First-principles data

With CCSD(T)//ωB97X-D3(BJ), we obtain for the gas-phase electron-impact dissociative ionization e + TiF2(OH) → TiF(OH)⁺ + F + 2e (remark: not checked against measurements) a thermochemical threshold at 0 K of 13.80 eV.
Calculations on the Pt⁻ + CO channel in DEA to Pt(CO) in the gas phase with CCSD(T)//ωB97X-D3(BJ) (remark: not checked against measurements; includes a large, rough spin-orbit shift) yield a thermochemical threshold at 0 K of 0.74 eV.
With r2SCAN-D4//ωB97X-D3(BJ), we obtain for the gas-phase dissociative electron attachment e⁻ + Mg(NH2)(OiPr) → Mg(NH2)⁻ + OiPr (remark: not checked against measurements) a thermochemical threshold at 0 K of 2.98 eV.
With B2GP-PLYP-D3(BJ)//ωB97X-D3(BJ), we obtain for the gas-phase dissociative ionization e⁻ + HfF2(NH3) → HfF(NH3)⁺ + F + 2 e⁻ (remark: not checked against measurements; the spin-orbit correction may lower a closed shell slightly too much) a thermochemical threshold at 0 K of 12.65 eV.
With B2GP-PLYP-D3(BJ)//ωB97X-D3(BJ), we obtain for the gas-phase dissociative electron attachment e⁻ + WPhF5 → WPhF4⁻ + F (remark: not checked against measurements) a thermochemical threshold at 0 K of 2.11 eV.
Calculations on the gas-phase dissociative electron attachment e⁻ + IrOF4 → IrF4 + O⁻ with ωB97M-V//ωB97X-D3(BJ) (remark: not checked against measurements; unsure, as CCSD(T) disagrees) yield a thermochemical threshold at 0 K of 0.97 eV.
Calculations on the gas-phase ion-pair formation e⁻ + NbMe3 → NbMe2⁺ + CH3⁻ + e⁻ with r2SCAN-D4//ωB97X-D3(BJ) (remark: not checked against measurements) yield a thermochemical threshold at 0 K of 9.38 eV.
Calculations on the gas-phase dissociative ionization e⁻ + CH2FCHF2 → CHF2CH2 + F⁺ + 2 e⁻ (parent molecule: 1,1,2-trifluoroethane) with PBE0-D3(BJ)//ωB97X-D3(BJ) yield a thermochemical threshold at 0 K of 22.05 eV.
Calculations on dissociative electron attachment to gas-phase WCl3(OH) yielding Cl⁻ and WCl2(OH) with ωB97M-V//ωB97X-D3(BJ) (remark: not checked against measurements) yield a thermochemical threshold at 0 K of 0.18 eV.
Calculations on the gas-phase ion-pair formation e⁻ + AlMe2 → AlMe⁺ + CH3⁻ + e⁻ with ωB97M-V//ωB97X-D3(BJ) (remark: not checked against measurements) yield a thermochemical threshold at 0 K of 9.45 eV.
Calculations on the electron-induced dipolar dissociation of gaseous PbOCl into O⁻ and PbCl⁺ with PBE0-D3(BJ)//ωB97X-D3(BJ) (remark: not checked against measurements) yield a thermochemical threshold at 0 K of 8.71 eV.
Calculations on the gas-phase dissociative ionization e⁻ + SnH2(OMe)2 → SnH2(OMe) + OCH3⁺ (rearranged) + 2 e⁻ with CCSD(T)//ωB97X-D3(BJ) (remark: not checked against measurements) yield a thermochemical threshold at 0 K of 10.62 eV.
With r2SCAN-D4//ωB97X-D3(BJ), we obtain for the gas-phase dissociative electron attachment e⁻ + Si(CH2Ph)F3 → Si(CH2Ph)F2 + F⁻ (remark: not checked against measurements) a thermochemical threshold at 0 K of 3.55 eV.
With B2GP-PLYP-D3(BJ)//ωB97X-D3(BJ), we obtain for the gas-phase ion-pair formation e⁻ + Pt(CO)2(CNMe) → Pt(CO)(CNMe)⁻ + CO⁺ + e⁻ (CNMe: methyl isocyanide) (remark: not checked against measurements) a thermochemical threshold at 0 K of 14.35 eV.
Calculations on the gas-phase dissociative electron attachment e⁻ + HI → I + H⁻ with PBE0-D3(BJ)//ωB97X-D3(BJ) (remark: not checked against measurements) yield a thermochemical threshold at 0 K of 2.35 eV.
With ωB97M-V//ωB97X-D3(BJ), we obtain for the gas-phase dissociative electron attachment e⁻ + thd → (CH3)3CCCHC(O)C(CH3)3⁻ + O (parent molecule: the neutral radical of the 2,2,6,6-tetramethyl-3,5-heptanedionato ligand) (remark: not checked against measurements) a thermochemical threshold at 0 K of 3.86 eV.
Calculations on the gas-phase dissociative electron attachment e⁻ + HNEt2 → CH3CHNHCH2CH3⁻ + H (parent molecule: diethylamine) with B2GP-PLYP-D3(BJ)//ωB97X-D3(BJ) (remark: not checked against measurements) yield a thermochemical threshold at 0 K of 4.21 eV.
With CCSD(T)//ωB97X-D3(BJ), we obtain for the gas-phase dissociative ionization e⁻ + disilazane → SiH3NHSiH2 + H⁺ + 2 e⁻ (remark: not checked against measurements) a thermochemical threshold at 0 K of 17.48 eV.
With CCSD(T)//ωB97X-D3(BJ), we obtain for the gas-phase dissociative ionization e⁻ + GaF2(NH2) → GaF2⁺ + NH2 + 2 e⁻ (remark: not checked against measurements) a thermochemical threshold at 0 K of 13.05 eV.
With r2SCAN-D4//ωB97X-D3(BJ), we obtain for the gas-phase dissociative ionization e⁻ + YEtCl2 → YCl2⁺ + C2H5 + 2 e⁻ (remark: not checked against measurements) a thermochemical threshold at 0 K of 9.15 eV.
With PBE0-D3(BJ)//ωB97X-D3(BJ), we obtain for dissociative electron attachment to gas-phase InCl3(AsH3) yielding Cl⁻ and InCl2(AsH3) (remark: not checked against measurements) a thermochemical threshold at 0 K of 0.30 eV.
With B2GP-PLYP-D3(BJ)//ωB97X-D3(BJ), we obtain for dissociative electron ionisation of an isolated C2F5CH=CH2 molecule into F⁺, neutral CF3CFCHCH2 and 2 outgoing electrons (parent molecule: 3,3,4,4,4-pentafluoro-1-butene) (remark: this method's mean absolute error is over its lab check's limit) a thermochemical threshold at 0 K of 21.72 eV.
With ωB97M-V//ωB97X-D3(BJ), we obtain for the electron-induced dipolar dissociation of gaseous IrCl(OH) into Cl⁻ and Ir(OH)⁺ (remark: not checked against measurements) a thermochemical threshold at 0 K of 9.14 eV.
Calculations on the gas-phase DEA channel SnCl3(O2CH) + e⁻ → SnCl3 + O2CH⁻ with PBE0-D3(BJ)//ωB97X-D3(BJ) (remark: not checked against measurements) yield a thermochemical threshold at 0 K of 0.04 eV.